Simulation summary

CaMg2Zn9 in R-3m | DFT-r2SCAN | worst-axis ρ_0λ: 16.0 ×10⁻¹⁶ Ω m²